Relaxed structures from a DFT study of these cases, among others:
- the reaction 1/2 Br2(g) → Br(surface) on initially bare Si(111), with adatoms and rest atoms (2×2), after adsorbing 1.3 Br per nm²
- the reaction Br(g) → Br(surface) on initially bare Si(111), with adatoms and rest atoms (2×2), after adsorbing 1.3 Br per nm²
- the reaction HBr(g) → Br(surface) + 1/2 H2(g) on initially bare Si(111), with adatoms and rest atoms (2×2), after adsorbing 1.3 Br per nm²
- the removal of one surface atom as SiBr(g) on initially bare Si(111), with adatoms and rest atoms (2×2), after adsorbing 1.3 Br per nm²
- the removal of one surface atom as SiBr2(g) on initially bare Si(111), with adatoms and rest atoms (2×2), after adsorbing 1.3 Br per nm²
- the removal of one surface atom as Si(g) on bare Si(111), with adatoms and rest atoms (2×2)
- the reaction 1/2 Br2(g) → Br(surface) on initially bare Si(111), with adatoms and rest atoms (2×2), after adsorbing 2.6 Br per nm²
- the reaction Br(g) → Br(surface) on initially bare Si(111), with adatoms and rest atoms (2×2), after adsorbing 2.6 Br per nm²

They can include metastable forms and reference structures, such as a clean host or a free molecule. Learned potentials proposed many of the starting structures, and made any amorphous part.

The starting surface (H12Si75), relaxed in r2SCAN+rVV10 with the first 36 atoms held:
87
Lattice="13.3149 0 0 -6.6574 11.531 0 0 0 29" pbc="T T F"
H 2.221 0.004 2
H 8.894 0.004 2.002
H 5.542 1.939 2.002
H 12.199 1.91 2.002
H 2.236 3.848 2.002
H 8.879 3.847 2
H -1.115 5.782 2.002
H 5.541 5.754 2.002
H -4.421 7.691 2.002
H 2.221 7.691 2
H -1.116 9.598 2.002
H 5.543 9.626 2.002
Si 2.219 0 3.497
Si 8.877 0 3.497
Si -1.11 1.922 3.497
Si 5.548 1.922 3.497
Si 2.219 3.844 3.497
Si 8.877 3.844 3.497
Si -1.11 5.766 3.497
Si 5.548 5.766 3.497
Si -4.438 7.687 3.497
Si 2.219 7.687 3.497
Si -1.11 9.609 3.497
Si 5.548 9.609 3.497
Si 0 0 4.282
Si 6.657 0 4.282
Si 3.329 1.922 4.282
Si 9.986 1.922 4.282
Si 0 3.844 4.282
Si 6.657 3.844 4.282
Si -3.329 5.766 4.282
Si 3.329 5.766 4.282
Si 0 7.687 4.282
Si 6.657 7.687 4.282
Si -3.329 9.609 4.282
Si 3.329 9.609 4.282
Si 0.071 0.001 6.625
Si 3.294 1.862 6.625
Si 9.951 1.984 6.625
Si 6.729 3.845 6.625
Si 9.952 5.706 6.625
Si 3.294 5.827 6.626
Si 0.071 7.688 6.626
Si 3.294 9.549 6.626
Si -3.364 9.672 6.625
Si 6.658 0.001 6.666
Si 0.001 3.845 6.666
Si 6.658 7.688 6.666
Si 11.096 0.001 7.065
Si 4.44 3.845 7.065
Si -2.218 7.689 7.065
Si 4.454 0.001 7.516
Si 1.102 1.936 7.516
Si 7.76 1.909 7.516
Si -2.203 3.845 7.516
Si 1.103 5.753 7.517
Si 7.76 5.78 7.516
Si 4.454 7.688 7.517
Si 1.102 9.624 7.516
Si 7.76 9.597 7.516
Si 11.097 0 9.332
Si 4.436 3.845 9.333
Si -2.22 7.688 9.332
Si 4.296 0.001 9.92
Si 1.181 1.799 9.92
Si 7.839 2.046 9.919
Si 10.954 3.844 9.92
Si 7.838 5.643 9.92
Si 1.181 5.89 9.92
Si 4.295 7.688 9.92
Si 1.182 9.486 9.92
Si -5.476 9.733 9.92
Si 8.984 0.001 10.447
Si 12.152 1.829 10.447
Si 5.494 2.016 10.447
Si 2.327 3.844 10.447
Si 5.494 5.673 10.447
Si -1.163 5.859 10.447
Si -4.33 7.688 10.447
Si -1.163 9.517 10.447
Si 5.494 9.703 10.447
Si 2.219 0.001 11.029
Si 8.877 3.844 11.028
Si 2.219 7.688 11.031
Si 11.095 0.001 11.729
Si 4.44 3.844 11.73
Si -2.219 7.688 11.729

The surface at one coverage (Br2H12Si75), relaxed in r2SCAN+rVV10 with the first 36 atoms held:
89
Lattice="13.3149 0 0 -6.6574 11.531 0 0 0 29" pbc="T T F"
H 2.221 0.004 2
H 8.894 0.004 2.002
H 5.542 1.939 2.002
H 12.199 1.91 2.002
H 2.236 3.848 2.002
H 8.879 3.847 2
H -1.115 5.782 2.002
H 5.541 5.754 2.002
H -4.421 7.691 2.002
H 2.221 7.691 2
H -1.116 9.598 2.002
H 5.543 9.626 2.002
Si 2.219 0 3.497
Si 8.877 0 3.497
Si -1.11 1.922 3.497
Si 5.548 1.922 3.497
Si 2.219 3.844 3.497
Si 8.877 3.844 3.497
Si -1.11 5.766 3.497
Si 5.548 5.766 3.497
Si -4.438 7.687 3.497
Si 2.219 7.687 3.497
Si -1.11 9.609 3.497
Si 5.548 9.609 3.497
Si 0 0 4.282
Si 6.657 0 4.282
Si 3.329 1.922 4.282
Si 9.986 1.922 4.282
Si 0 3.844 4.282
Si 6.657 3.844 4.282
Si -3.329 5.766 4.282
Si 3.329 5.766 4.282
Si 0 7.687 4.282
Si 6.657 7.687 4.282
Si -3.329 9.609 4.282
Si 3.329 9.609 4.282
Si 0.065 0.001 6.626
Si 3.31 1.878 6.622
Si 9.954 1.978 6.626
Si 6.705 3.849 6.621
Si 9.958 5.727 6.622
Si 3.292 5.82 6.628
Si 0.065 7.683 6.628
Si 3.29 9.542 6.633
Si -3.348 9.654 6.621
Si 0.011 3.862 6.661
Si 6.643 7.684 6.662
Si 0.005 11.517 6.662
Si 4.434 3.853 7.12
Si -2.209 7.688 7.121
Si 4.435 11.525 7.072
Si 4.454 0.001 7.495
Si 1.106 1.942 7.484
Si 7.751 1.91 7.482
Si -2.2 3.85 7.484
Si 1.107 5.761 7.542
Si 7.76 5.78 7.495
Si 4.447 7.684 7.534
Si 1.102 9.615 7.534
Si 7.765 9.589 7.482
Si 4.428 11.513 9.346
Si 4.431 3.849 9.382
Si -2.211 7.684 9.383
Si 1.138 1.941 9.882
Si 7.748 1.927 9.879
Si -2.216 3.878 9.882
Si 7.748 5.774 9.892
Si 1.173 5.876 9.946
Si 4.29 7.657 9.943
Si 1.157 9.465 9.943
Si -5.534 9.595 9.879
Si -2.202 11.518 9.892
Si 12.136 1.801 10.482
Si 5.451 2.066 10.544
Si 2.376 3.884 10.54
Si 5.445 5.638 10.539
Si -1.153 5.921 10.54
Si -4.265 7.676 10.544
Si -1.169 9.457 10.539
Si 5.462 9.685 10.47
Si 2.328 11.494 10.47
Si 8.872 3.847 10.579
Si -4.433 11.529 10.579
Si 2.214 7.678 11.038
Si 4.431 11.519 11.768
Si 4.434 3.848 11.981
Si -2.213 7.686 11.981
Br 8.881 3.831 12.835
Br -4.452 11.528 12.835

The surface at one coverage (Br4H12Si75), relaxed in r2SCAN+rVV10 with the first 36 atoms held:
91
Lattice="13.3149 0 0 -6.6574 11.531 0 0 0 29" pbc="T T F"
H 2.221 0.004 2
H 8.894 0.004 2.002
H 5.542 1.939 2.002
H 12.199 1.91 2.002
H 2.236 3.848 2.002
H 8.879 3.847 2
H -1.115 5.782 2.002
H 5.541 5.754 2.002
H -4.421 7.691 2.002
H 2.221 7.691 2
H -1.116 9.598 2.002
H 5.543 9.626 2.002
Si 2.219 0 3.497
Si 8.877 0 3.497
Si -1.11 1.922 3.497
Si 5.548 1.922 3.497
Si 2.219 3.844 3.497
Si 8.877 3.844 3.497
Si -1.11 5.766 3.497
Si 5.548 5.766 3.497
Si -4.438 7.687 3.497
Si 2.219 7.687 3.497
Si -1.11 9.609 3.497
Si 5.548 9.609 3.497
Si 0 0 4.282
Si 6.657 0 4.282
Si 3.329 1.922 4.282
Si 9.986 1.922 4.282
Si 0 3.844 4.282
Si 6.657 3.844 4.282
Si -3.329 5.766 4.282
Si 3.329 5.766 4.282
Si 0 7.687 4.282
Si 6.657 7.687 4.282
Si -3.329 9.609 4.282
Si 3.329 9.609 4.282
Si 0.054 0.003 6.628
Si 3.302 1.875 6.616
Si 9.958 1.968 6.628
Si 6.714 3.845 6.616
Si 9.958 5.722 6.628
Si 3.301 5.815 6.616
Si 0.054 7.686 6.628
Si 3.305 9.563 6.628
Si -3.353 9.657 6.628
Si 6.658 0.001 6.663
Si 0 3.845 6.663
Si 6.658 7.688 6.663
Si 11.096 0.001 7.132
Si 4.439 3.845 7.085
Si -2.219 7.688 7.132
Si 4.453 0.005 7.504
Si 1.107 1.938 7.504
Si 7.756 1.913 7.504
Si -2.206 3.845 7.502
Si 1.107 5.752 7.504
Si 7.757 5.777 7.504
Si 4.453 7.684 7.504
Si 1.104 9.621 7.502
Si 7.761 9.6 7.502
Si 4.439 3.845 9.314
Si 11.096 0.001 9.395
Si -2.219 7.688 9.395
Si 4.447 0.008 9.909
Si 1.112 1.933 9.909
Si 7.758 1.919 9.909
Si -2.209 3.845 9.904
Si 1.112 5.756 9.909
Si 7.758 5.77 9.909
Si 4.447 7.681 9.909
Si 1.105 9.618 9.904
Si 7.763 9.602 9.904
Si 2.219 0 10.594
Si 9.044 0.003 10.562
Si 12.124 1.777 10.562
Si 5.442 2.107 10.554
Si 2.432 3.845 10.554
Si 8.878 3.845 10.595
Si 5.442 5.583 10.554
Si -1.19 5.912 10.562
Si -4.271 7.686 10.562
Si 2.219 7.689 10.595
Si -1.195 9.467 10.562
Si 5.463 9.753 10.562
Si 11.096 0.001 12.013
Si 4.439 3.845 11.979
Si -2.219 7.688 12.013
Br 2.229 0.016 12.849
Br 8.86 3.845 12.849
Br 2.228 7.673 12.849
Br 4.439 3.845 14.21

The surface at one coverage (Br6H12Si75), relaxed in r2SCAN+rVV10 with the first 36 atoms held:
93
Lattice="13.3149 0 0 -6.6574 11.531 0 0 0 29" pbc="T T F"
H 2.221 0.004 2
H 8.894 0.004 2.002
H 5.542 1.939 2.002
H 12.199 1.91 2.002
H 2.236 3.848 2.002
H 8.879 3.847 2
H -1.115 5.782 2.002
H 5.541 5.754 2.002
H -4.421 7.691 2.002
H 2.221 7.691 2
H -1.116 9.598 2.002
H 5.543 9.626 2.002
Si 2.219 0 3.497
Si 8.877 0 3.497
Si -1.11 1.922 3.497
Si 5.548 1.922 3.497
Si 2.219 3.844 3.497
Si 8.877 3.844 3.497
Si -1.11 5.766 3.497
Si 5.548 5.766 3.497
Si -4.438 7.687 3.497
Si 2.219 7.687 3.497
Si -1.11 9.609 3.497
Si 5.548 9.609 3.497
Si 0 0 4.282
Si 6.657 0 4.282
Si 3.329 1.922 4.282
Si 9.986 1.922 4.282
Si 0 3.844 4.282
Si 6.657 3.844 4.282
Si -3.329 5.766 4.282
Si 3.329 5.766 4.282
Si 0 7.687 4.282
Si 6.657 7.687 4.282
Si -3.329 9.609 4.282
Si 3.329 9.609 4.282
Si 0.058 0.002 6.623
Si 3.301 1.874 6.623
Si 9.959 1.973 6.623
Si 6.715 3.845 6.623
Si 9.959 5.718 6.623
Si 3.301 5.816 6.623
Si 0.058 7.689 6.623
Si 3.301 9.562 6.623
Si -3.356 9.66 6.623
Si 6.659 0.002 6.665
Si 0.001 3.845 6.665
Si 6.659 7.689 6.665
Si 11.097 0.002 7.094
Si 4.44 3.845 7.094
Si -2.218 7.689 7.094
Si 4.455 0.002 7.512
Si 1.103 1.937 7.512
Si 7.761 1.911 7.512
Si -2.203 3.845 7.512
Si 1.103 5.754 7.512
Si 7.761 5.78 7.512
Si 4.455 7.689 7.512
Si 1.103 9.624 7.512
Si 7.761 9.598 7.512
Si 11.098 0.004 9.324
Si 4.441 3.847 9.324
Si -2.217 7.691 9.324
Si 4.45 0.003 9.922
Si 1.107 1.933 9.923
Si 7.764 1.916 9.923
Si -2.207 3.846 9.922
Si 1.107 5.76 9.923
Si 7.765 5.776 9.923
Si 4.45 7.69 9.922
Si 1.107 9.62 9.923
Si 7.764 9.604 9.923
Si 2.221 0.003 10.605
Si 9.087 0.003 10.564
Si 12.103 1.744 10.565
Si 5.445 2.105 10.564
Si 2.43 3.846 10.564
Si 8.879 3.846 10.605
Si 5.446 5.588 10.565
Si -1.212 5.949 10.564
Si -4.228 7.69 10.564
Si 2.221 7.69 10.605
Si -1.212 9.432 10.565
Si 5.445 9.793 10.564
Si 11.097 0.003 11.992
Si 4.44 3.846 11.992
Si -2.218 7.69 11.992
Br 2.223 0.002 12.857
Br 8.88 3.846 12.857
Br 2.223 7.689 12.857
Br 11.095 0.005 14.219
Br 4.438 3.849 14.219
Br -2.22 7.692 14.219

The surface at one coverage (Br8H12Si75), relaxed in r2SCAN+rVV10 with the first 36 atoms held:
95
Lattice="13.3149 0 0 -6.6574 11.531 0 0 0 29" pbc="T T F"
H 2.221 0.004 2
H 8.894 0.004 2.002
H 5.542 1.939 2.002
H 12.199 1.91 2.002
H 2.236 3.848 2.002
H 8.879 3.847 2
H -1.115 5.782 2.002
H 5.541 5.754 2.002
H -4.421 7.691 2.002
H 2.221 7.691 2
H -1.116 9.598 2.002
H 5.543 9.626 2.002
Si 2.219 0 3.497
Si 8.877 0 3.497
Si -1.11 1.922 3.497
Si 5.548 1.922 3.497
Si 2.219 3.844 3.497
Si 8.877 3.844 3.497
Si -1.11 5.766 3.497
Si 5.548 5.766 3.497
Si -4.438 7.687 3.497
Si 2.219 7.687 3.497
Si -1.11 9.609 3.497
Si 5.548 9.609 3.497
Si 0 0 4.282
Si 6.657 0 4.282
Si 3.329 1.922 4.282
Si 9.986 1.922 4.282
Si 0 3.844 4.282
Si 6.657 3.844 4.282
Si -3.329 5.766 4.282
Si 3.329 5.766 4.282
Si 0 7.687 4.282
Si 6.657 7.687 4.282
Si -3.329 9.609 4.282
Si 3.329 9.609 4.282
Si 0.056 0.001 6.595
Si 9.957 1.958 6.582
Si 6.638 3.804 6.619
Si -3.287 5.76 6.612
Si 6.645 7.708 6.609
Si 3.308 9.554 6.6
Si 3.339 1.941 6.675
Si 0.012 3.84 6.65
Si 3.326 5.774 6.676
Si -0.013 7.694 6.671
Si -3.338 9.618 6.66
Si 0.006 11.527 6.656
Si 4.439 11.528 7.058
Si 7.775 5.75 7.191
Si 11.107 3.82 7.426
Si 4.445 0.009 7.469
Si 1.111 1.92 7.47
Si 7.779 1.91 7.465
Si 4.449 3.869 7.511
Si 1.092 5.77 7.488
Si -2.243 7.693 7.475
Si 4.456 7.69 7.481
Si 1.119 9.612 7.474
Si 7.752 9.605 7.46
Si 11.089 0.008 9.282
Si 7.794 5.742 9.445
Si 7.869 1.921 9.845
Si 11.05 3.729 9.787
Si 7.682 9.606 9.838
Si 1.067 1.867 9.851
Si 4.519 3.915 9.917
Si 1.085 5.745 9.89
Si -2.314 7.674 9.862
Si 4.509 7.737 9.871
Si 1.195 9.625 9.858
Si -2.188 11.53 9.854
Si 9.117 0.012 10.535
Si 12.091 1.718 10.523
Si 8.841 3.95 10.537
Si -1.22 5.692 10.534
Si 5.419 9.835 10.521
Si 5.635 1.936 10.583
Si 2.226 3.806 10.606
Si 5.78 5.866 10.616
Si 8.696 7.592 10.554
Si 2.272 7.664 10.594
Si -1.071 9.578 10.585
Si -4.435 11.482 10.576
Si 11.101 0.007 11.952
Si 7.516 6.388 12.289
Br 5.839 2.067 12.828
Br 2.122 3.818 12.846
Br -1.797 5.536 12.781
Br 2.403 7.754 12.832
Br -1.084 9.564 12.826
Br -4.578 11.402 12.813
Si 8.814 4.426 12.889
Br 6.788 7.66 13.988
Br 11.108 0.015 14.175

The surface at one coverage (Br12H12Si75), relaxed in r2SCAN+rVV10 with the first 36 atoms held:
99
Lattice="13.3149 0 0 -6.6574 11.531 0 0 0 29" pbc="T T F"
H 2.221 0.004 2
H 8.894 0.004 2.002
H 5.542 1.939 2.002
H 12.199 1.91 2.002
H 2.236 3.848 2.002
H 8.879 3.847 2
H -1.115 5.782 2.002
H 5.541 5.754 2.002
H -4.421 7.691 2.002
H 2.221 7.691 2
H -1.116 9.598 2.002
H 5.543 9.626 2.002
Si 2.219 0 3.497
Si 8.877 0 3.497
Si -1.11 1.922 3.497
Si 5.548 1.922 3.497
Si 2.219 3.844 3.497
Si 8.877 3.844 3.497
Si -1.11 5.766 3.497
Si 5.548 5.766 3.497
Si -4.438 7.687 3.497
Si 2.219 7.687 3.497
Si -1.11 9.609 3.497
Si 5.548 9.609 3.497
Si 0 0 4.282
Si 6.657 0 4.282
Si 3.329 1.922 4.282
Si 9.986 1.922 4.282
Si 0 3.844 4.282
Si 6.657 3.844 4.282
Si -3.329 5.766 4.282
Si 3.329 5.766 4.282
Si 0 7.687 4.282
Si 6.657 7.687 4.282
Si -3.329 9.609 4.282
Si 3.329 9.609 4.282
Si -0.001 0.002 6.633
Si 6.667 0.002 6.623
Si 3.325 1.931 6.623
Si 9.985 1.925 6.633
Si 0.001 3.842 6.634
Si 6.66 3.847 6.633
Si -3.325 5.769 6.633
Si 3.332 5.765 6.633
Si 0.002 7.687 6.633
Si 6.659 7.692 6.634
Si -3.332 9.603 6.623
Si 3.327 9.609 6.634
Si 4.439 0.002 7.357
Si 11.093 0.002 7.42
Si 1.111 1.921 7.423
Si 7.766 1.925 7.423
Si -2.218 3.845 7.422
Si 4.442 3.844 7.423
Si 1.113 5.764 7.42
Si 7.77 5.77 7.42
Si -2.216 7.69 7.423
Si 4.439 7.689 7.422
Si -5.547 9.614 7.423
Si 1.108 9.609 7.423
Si 4.439 0.002 9.681
Si 11.093 0.002 9.779
Si 1.118 1.913 9.782
Si 7.755 1.922 9.782
Si -2.218 3.846 9.782
Si 4.445 3.833 9.782
Si 1.112 5.764 9.779
Si 7.77 5.771 9.779
Si -2.213 7.701 9.781
Si 4.439 7.689 9.782
Si -5.54 9.622 9.782
Si 1.097 9.612 9.782
Si 8.869 0.002 10.539
Si -1.103 1.922 10.537
Si 2.224 3.838 10.539
Si 8.873 3.841 10.537
Si -1.11 5.774 10.537
Si 5.547 5.761 10.537
Si -4.433 7.697 10.539
Si 2.215 7.694 10.537
Si 5.555 9.613 10.537
Si 2.243 0.002 10.567
Si 5.538 1.904 10.568
Si -1.12 9.63 10.567
Si 5.116 1.179 12.74
Si -1.537 10.359 12.74
Si -3.576 11.53 12.739
Br 8.812 0.002 12.774
Br -1.056 1.9 12.766
Br 2.255 3.788 12.774
Br 8.832 3.812 12.765
Br 5.544 5.711 12.766
Br -1.113 5.824 12.766
Br -4.403 7.747 12.774
Br 2.175 7.723 12.765
Br 5.602 9.635 12.766
Br 1.895 0.003 14.602
Br 5.712 2.207 14.602
Br -0.946 9.329 14.602

The surface at one coverage (Br16H12Si75), relaxed in r2SCAN+rVV10 with the first 36 atoms held:
103
Lattice="13.3149 0 0 -6.6574 11.531 0 0 0 29" pbc="T T F"
H 2.221 0.004 2
H 8.894 0.004 2.002
H 5.542 1.939 2.002
H 12.199 1.91 2.002
H 2.236 3.848 2.002
H 8.879 3.847 2
H -1.115 5.782 2.002
H 5.541 5.754 2.002
H -4.421 7.691 2.002
H 2.221 7.691 2
H -1.116 9.598 2.002
H 5.543 9.626 2.002
Si 2.219 0 3.497
Si 8.877 0 3.497
Si -1.11 1.922 3.497
Si 5.548 1.922 3.497
Si 2.219 3.844 3.497
Si 8.877 3.844 3.497
Si -1.11 5.766 3.497
Si 5.548 5.766 3.497
Si -4.438 7.687 3.497
Si 2.219 7.687 3.497
Si -1.11 9.609 3.497
Si 5.548 9.609 3.497
Si 0 0 4.282
Si 6.657 0 4.282
Si 3.329 1.922 4.282
Si 9.986 1.922 4.282
Si 0 3.844 4.282
Si 6.657 3.844 4.282
Si -3.329 5.766 4.282
Si 3.329 5.766 4.282
Si 0 7.687 4.282
Si 6.657 7.687 4.282
Si -3.329 9.609 4.282
Si 3.329 9.609 4.282
Si 6.66 0.013 6.633
Si 13.284 0.007 6.647
Si 3.342 1.933 6.623
Si 9.968 1.919 6.647
Si 0.01 3.846 6.612
Si 6.667 3.824 6.646
Si 3.349 5.746 6.644
Si 9.982 5.761 6.611
Si 0.012 7.688 6.632
Si 6.651 7.688 6.61
Si -3.327 9.627 6.635
Si 3.337 9.628 6.624
Si 4.445 0.027 7.429
Si 1.121 1.927 7.381
Si -2.207 3.845 7.377
Si 1.124 5.756 7.408
Si 7.761 5.771 7.383
Si -2.224 7.68 7.373
Si 4.435 7.697 7.388
Si 1.124 9.624 7.394
Si 7.754 9.608 7.385
Si 11.059 0.015 7.495
Si 7.762 1.908 7.502
Si 4.466 3.821 7.476
Si 1.105 1.916 9.718
Si -2.209 3.837 9.714
Si 7.75 5.761 9.723
Si -2.247 7.645 9.71
Si 4.431 7.691 9.729
Si 1.115 9.621 9.738
Si 7.743 9.589 9.725
Si 4.449 0.043 9.794
Si 1.117 5.734 9.762
Si 7.738 1.861 9.906
Si 4.475 3.775 9.867
Si 4.342 11.524 9.899
Si 8.89 3.85 10.447
Si -1.131 9.583 10.358
Si -1.102 1.926 10.503
Si -1.102 5.757 10.517
Si 5.537 5.776 10.501
Si 2.208 7.68 10.475
Si 8.861 7.681 10.51
Si 5.529 9.614 10.535
Si -4.465 11.511 10.454
Si 2.238 3.814 10.55
Si 2.117 11.459 10.838
Si 5.561 1.871 10.852
Br 9.124 4.187 12.62
Br -1.071 9.555 12.583
Br -0.811 2.179 12.689
Br -0.986 5.867 12.739
Br 5.575 6.005 12.709
Br 2.254 7.724 12.703
Br -4.41 7.8 12.734
Br -4.631 11.481 12.658
Br 2.452 3.801 12.777
Br 5.43 9.731 12.758
Si 8.104 0.041 13.241
Si 6.098 1.429 13.259
Br 9.719 1.231 14.232
Br 6.491 3.232 14.489
Br 4.61 0.501 14.638
Si 1.404 10.173 15.24
Br -0.005 8.48 15.539
Br 3.41 9.345 15.697
Br 7.572 0.064 16.869

The surface at one coverage (Br18H12Si75), relaxed in r2SCAN+rVV10 with the first 36 atoms held:
105
Lattice="13.3149 0 0 -6.6574 11.531 0 0 0 29" pbc="T T F"
H 2.221 0.004 2
H 8.894 0.004 2.002
H 5.542 1.939 2.002
H 12.199 1.91 2.002
H 2.236 3.848 2.002
H 8.879 3.847 2
H -1.115 5.782 2.002
H 5.541 5.754 2.002
H -4.421 7.691 2.002
H 2.221 7.691 2
H -1.116 9.598 2.002
H 5.543 9.626 2.002
Si 2.219 0 3.497
Si 8.877 0 3.497
Si -1.11 1.922 3.497
Si 5.548 1.922 3.497
Si 2.219 3.844 3.497
Si 8.877 3.844 3.497
Si -1.11 5.766 3.497
Si 5.548 5.766 3.497
Si -4.438 7.687 3.497
Si 2.219 7.687 3.497
Si -1.11 9.609 3.497
Si 5.548 9.609 3.497
Si 0 0 4.282
Si 6.657 0 4.282
Si 3.329 1.922 4.282
Si 9.986 1.922 4.282
Si 0 3.844 4.282
Si 6.657 3.844 4.282
Si -3.329 5.766 4.282
Si 3.329 5.766 4.282
Si 0 7.687 4.282
Si 6.657 7.687 4.282
Si -3.329 9.609 4.282
Si 3.329 9.609 4.282
Si 6.662 0.011 6.63
Si 3.334 1.936 6.638
Si 0.015 3.853 6.635
Si 6.626 3.852 6.627
Si 3.321 5.8 6.621
Si 9.982 5.769 6.641
Si 0.052 7.683 6.623
Si -3.322 9.613 6.641
Si 3.328 9.65 6.59
Si 6.635 11.502 6.619
Si 10.005 1.905 6.652
Si 6.606 7.701 6.662
Si 4.452 0.014 7.424
Si 1.095 1.881 7.359
Si 7.767 1.951 7.387
Si -2.204 3.841 7.406
Si 4.407 3.892 7.434
Si 7.729 5.767 7.415
Si -2.166 7.689 7.363
Si 1.138 9.627 7.401
Si 7.758 9.594 7.424
Si 1.14 5.758 7.469
Si 4.358 7.746 7.455
Si 4.447 11.507 7.514
Si 1.081 1.572 9.67
Si 7.771 1.949 9.725
Si 8.102 5.71 9.733
Si -1.984 7.72 9.688
Si 3.785 8.144 9.733
Si 1.548 9.453 9.716
Si -2.055 3.815 9.751
Si 4.236 3.95 9.785
Si 1.249 5.573 9.841
Si 7.717 9.439 9.774
Si -2.06 11.514 9.778
Si 4.489 11.469 9.937
Si 2.065 3.467 10.365
Si -4.19 7.675 10.385
Si 8.873 0.026 10.471
Si -1.05 1.85 10.548
Si 5.532 2.079 10.534
Si 9.059 3.744 10.532
Si -0.976 5.767 10.542
Si -0.773 9.569 10.478
Si -4.35 11.294 10.49
Si 3.422 6.082 10.764
Si 5.515 9.45 10.785
Br 6.416 5.941 11.257
Br 8.403 0.267 12.634
Br 2.082 3.539 12.612
Br -4.165 7.637 12.598
Br -1.158 9.65 12.684
Br -4.566 11.42 12.702
Br -1.113 1.936 12.77
Br 5.438 2.164 12.754
Br 8.963 3.866 12.752
Br -1.084 5.767 12.753
Si 3.684 6.898 13.038
Br 1.804 8.138 13.045
Si 5.396 8.757 13.191
Br 4.298 10.424 14.161
Si 3.185 5.732 15.104
Si 7.002 8.479 15.095
Br 1.062 5.178 15.429
Br 7.116 6.277 15.357
Br -4.239 9.272 15.361
Br 4.366 3.93 15.604
Br 3.534 7.282 16.628
Br 6.135 9.415 16.919

The surface at one coverage (Br24H12Si75), relaxed in r2SCAN+rVV10 with the first 36 atoms held:
111
Lattice="13.3149 0 0 -6.6574 11.531 0 0 0 29" pbc="T T F"
H 2.221 0.004 2
H 8.894 0.004 2.002
H 5.542 1.939 2.002
H 12.199 1.91 2.002
H 2.236 3.848 2.002
H 8.879 3.847 2
H -1.115 5.782 2.002
H 5.541 5.754 2.002
H -4.421 7.691 2.002
H 2.221 7.691 2
H -1.116 9.598 2.002
H 5.543 9.626 2.002
Si 2.219 0 3.497
Si 8.877 0 3.497
Si -1.11 1.922 3.497
Si 5.548 1.922 3.497
Si 2.219 3.844 3.497
Si 8.877 3.844 3.497
Si -1.11 5.766 3.497
Si 5.548 5.766 3.497
Si -4.438 7.687 3.497
Si 2.219 7.687 3.497
Si -1.11 9.609 3.497
Si 5.548 9.609 3.497
Si 0 0 4.282
Si 6.657 0 4.282
Si 3.329 1.922 4.282
Si 9.986 1.922 4.282
Si 0 3.844 4.282
Si 6.657 3.844 4.282
Si -3.329 5.766 4.282
Si 3.329 5.766 4.282
Si 0 7.687 4.282
Si 6.657 7.687 4.282
Si -3.329 9.609 4.282
Si 3.329 9.609 4.282
Si 6.667 -0.001 6.607
Si 3.329 1.937 6.622
Si 9.989 1.91 6.62
Si 0.01 3.846 6.608
Si -3.332 5.781 6.625
Si 3.328 5.753 6.621
Si 6.665 7.687 6.608
Si -3.329 9.598 6.622
Si 3.325 9.626 6.623
Si 6.702 3.844 6.68
Si 0.046 7.687 6.681
Si -6.611 11.53 6.68
Si 4.428 0.002 7.355
Si 11.118 0.003 7.395
Si 7.792 1.883 7.449
Si 4.459 3.845 7.397
Si 11.084 3.846 7.354
Si -2.198 7.69 7.396
Si 4.425 7.69 7.354
Si 1.131 1.96 7.452
Si 1.134 5.728 7.459
Si 7.784 5.804 7.46
Si -5.525 9.569 7.456
Si 1.129 9.647 7.462
Si 4.42 0.007 9.686
Si 11.227 0.01 9.733
Si 7.664 1.197 9.706
Si 1.005 2.645 9.712
Si 4.565 3.845 9.737
Si 11.075 3.845 9.686
Si 1.005 5.04 9.722
Si 7.646 6.485 9.724
Si -2.092 7.693 9.735
Si 4.41 7.693 9.685
Si 7.654 8.883 9.717
Si 1 10.332 9.728
Si 5.573 1.87 10.46
Si -1.092 1.986 10.474
Si -1.098 5.713 10.463
Si 5.542 5.829 10.483
Si 5.557 9.559 10.463
Si -1.107 9.674 10.485
Br 2.363 0.004 10.661
Br 9.024 3.84 10.67
Br 2.355 7.691 10.675
Si 9.238 0.008 10.982
Si 2.577 3.83 10.989
Si -4.087 7.68 10.98
Br 5.247 1.846 12.667
Br 11.851 2.011 12.676
Br -1.517 5.686 12.658
Br 5.062 5.867 12.668
Br 5.158 9.534 12.66
Br -1.578 9.695 12.671
Si 9.393 0.005 13.434
Si 2.725 3.766 13.442
Si -3.984 7.638 13.43
Br 8.183 5.755 13.844
Br 1.687 1.824 13.879
Br 8.382 1.943 13.948
Br 1.584 5.633 13.949
Br -5.04 9.554 13.933
Br 1.561 9.671 13.863
Si 3.889 3.729 15.564
Si -2.83 7.503 15.553
Si 3.898 11.408 15.554
Br 11.958 1.521 16.028
Br 5.089 1.92 16.002
Br 5.129 5.499 16.039
Br -1.825 5.577 15.983
Br -1.419 9.136 16.03
Br 4.928 9.496 15.988
Br 8.898 0.013 17.023
Br 2.221 3.723 17.028
Br 8.821 7.652 17.013
